Calculated properties

formula & symmetry & case & method & remark & result \\
\hline
HSnTi3 & #221 & neutral tin-on-titanium antisite defect (Sn_{Ti}), periodic cell with 35 atoms & r2SCAN meta-GGA & - & mean outward displacement of first-shell atoms from the defect site 0.383 angstrom; largest displacement of a host atom 0.383 angstrom \\
Al4Ni2PtRu & #123 & neutral platinum-on-aluminum antisite defect (Pt_{Al}), periodic cell with 32 atoms & r2SCAN meta-GGA & - & mean outward displacement of first-shell atoms from the defect site 0.033 angstrom; largest displacement of a host atom 0.186 angstrom \\
Bi2Sb4Se4Te5 & #1 & neutral selenium-on-antimony antisite defect (Se_{Sb}) (site 2 of 4), periodic cell with 30 atoms & r2SCAN+D3(BJ) & - & mean outward displacement of first-shell atoms from the defect site 0.075 angstrom; largest displacement of a host atom 0.636 angstrom \\
WZn6 & #225 & neutral tungsten vacancy (V_{W}), periodic cell with 28 atoms & r2SCAN meta-GGA & - & mean outward displacement of first-shell atoms from the defect site -0.002 angstrom; largest displacement of a host atom 0.014 angstrom \\
LaSnSe & P4/nmm & neutral Sn-on-La antisite, 24-atom cell & r2SCAN meta-GGA & - & mean outward displacement of first-shell atoms from the defect site 0.014 angstrom; largest displacement of a host atom 0.036 angstrom \\
MnNi6Zn & #187 & neutral zinc-on-nickel antisite defect (Zn_{Ni}) (site 1 of 2), periodic cell with 24 atoms & DFT (PBEsol) & - & mean outward displacement of first-shell atoms from the defect site 0.020 angstrom; largest displacement of a host atom 0.049 angstrom \\
Cd2Te3Zn & #6 & neutral tellurium vacancy (V_{Te}) (site 4 of 6), periodic cell with 24 atoms & r2SCAN meta-GGA & - & mean outward displacement of first-shell atoms from the defect site -0.305 angstrom; largest displacement of a host atom 0.961 angstrom \\
AgMgY2 & #225 & neutral silver vacancy (V_{Ag}), periodic cell with 32 atoms & r2SCAN meta-GGA & - & mean outward displacement of first-shell atoms from the defect site -0.015 angstrom; largest displacement of a host atom 0.033 angstrom \\
InLaMgSc & #216 & neutral magnesium vacancy (V_{Mg}), periodic cell with 32 atoms & r2SCAN meta-GGA & - & mean outward displacement of first-shell atoms from the defect site -0.071 angstrom; largest displacement of a host atom 0.101 angstrom \\
Co4Al3Ge & Pmmm & neutral Co vacancy (next to 6 Al, 6 Co and 2 Ge), 32-atom cell & r2SCAN meta-GGA & doubtful & mean outward displacement of first-shell atoms from the defect site -0.016 angstrom; largest displacement of a host atom 0.083 angstrom \\
AgO7ScV2 & #5 & neutral oxygen vacancy (Vac_{O}) (site 1 of 4), periodic cell with 33 atoms & DFT (PBEsol) & - & mean outward displacement of first-shell atoms from the defect site -0.014 angstrom; largest displacement of a host atom 1.350 angstrom \\
Al2Zn13 & #166 & neutral aluminum-on-zinc antisite defect (Al_{Zn}) (9-fold site), periodic cell with 30 atoms & r2SCAN meta-GGA & - & mean outward displacement of first-shell atoms from the defect site 0.075 angstrom; largest displacement of a host atom 1.321 angstrom \\
IrMg3Zn8 & #156 & neutral zinc-on-magnesium antisite defect (Zn_{Mg}) (next to 3 Ir, 1 Mg and 12 Zn), periodic cell with 36 atoms & r2SCAN meta-GGA & - & mean outward displacement of first-shell atoms from the defect site -0.014 angstrom; largest displacement of a host atom 0.039 angstrom \\
CaLa2Pt2 & #127 & neutral lanthanum vacancy (V_{La}), periodic cell with 30 atoms & r2SCAN meta-GGA & - & mean outward displacement of first-shell atoms from the defect site 0.221 angstrom; largest displacement of a host atom 0.538 angstrom \\
Al4CuIrNi2 & #25 & neutral iridium vacancy (V_{Ir}) (next to 8 Al, 3 Cu and 3 Ir), periodic cell with 32 atoms & r2SCAN meta-GGA & - & mean outward displacement of first-shell atoms from the defect site -0.037 angstrom; largest displacement of a host atom 0.097 angstrom \\
Bi3O2Sr7 & #139 & neutral bismuth-on-strontium antisite defect (Bi_{Sr}) (site 3 of 3), periodic cell with 24 atoms & r2SCAN meta-GGA & - & mean outward displacement of first-shell atoms from the defect site 0.077 angstrom; largest displacement of a host atom 0.338 angstrom \\
Cu6Ga6Zr & #12 & neutral copper-on-gallium antisite defect (Cu_{Ga}) (site 3 of 3), periodic cell with 26 atoms & r2SCAN meta-GGA & doubtful: the result may have an error that comes from the set-up or the analysis & mean outward displacement of first-shell atoms from the defect site -0.003 angstrom \\
BaCa3Pd & #221 & neutral calcium vacancy (V_{Ca}), periodic cell with 35 atoms & r2SCAN meta-GGA & - & mean outward displacement of first-shell atoms from the defect site -0.293 angstrom; largest displacement of a host atom 1.756 angstrom \\
Cu3RuZn4 & #123 & neutral ruthenium-on-copper antisite defect (Ru_{Cu}) (site 3 of 3), periodic cell with 32 atoms & r2SCAN meta-GGA & - & mean outward displacement of first-shell atoms from the defect site 0.020 angstrom; largest displacement of a host atom 0.054 angstrom \\
Ti6PdSn & Pm-3 & neutral Ti-on-Sn antisite, 32-atom cell & r2SCAN meta-GGA & - & mean outward displacement of first-shell atoms from the defect site -0.047 angstrom; largest displacement of a host atom 0.055 angstrom \\
Fe3S8 & R-3 & neutral S vacancy (3-fold site), 33-atom cell & DFT (PBEsol) & - & mean outward displacement of first-shell atoms from the defect site 0.007 angstrom; largest displacement of a host atom 0.389 angstrom \\
Br5Cs3Li2 & #44 & neutral bromine vacancy (V_{Br}) (3-fold site), periodic cell with 30 atoms & r2SCAN meta-GGA & - & mean outward displacement of first-shell atoms from the defect site -0.164 angstrom; largest displacement of a host atom 0.251 angstrom \\
Ba2GeNi & #160 & neutral nickel vacancy (V_{Ni}), periodic cell with 28 atoms & r2SCAN meta-GGA & - & mean outward displacement of first-shell atoms from the defect site 0.246 angstrom; largest displacement of a host atom 0.246 angstrom \\
BrCs4H3 & #47 & neutral cesium vacancy (V_{Cs}) (site 1 of 3), periodic cell with 32 atoms & r2SCAN meta-GGA & - & mean outward displacement of first-shell atoms from the defect site 0.318 angstrom; largest displacement of a host atom 0.323 angstrom \\